rev-vdW-DF2 gives SiH2I2 on the 0.25 ML fcc-O (2×2) precovered Ir(111) surface (coverage 0.98 per nm², intact) (remark: at best metastable, as a reacted form is lower in r2SCAN+rVV10) a shortest I-Ir bond length between adsorbate and surface of 2.67 angstrom.
rev-vdW-DF2 gives HI adsorbed on Si-terminated IrSi(011) (axes b < a < c) (remark: some starts fell apart, so it may be short-lived) a minimum adsorbate–surface I–Ir distance of 2.96 angstrom and an adsorbate I–H bond length of 1.67 angstrom.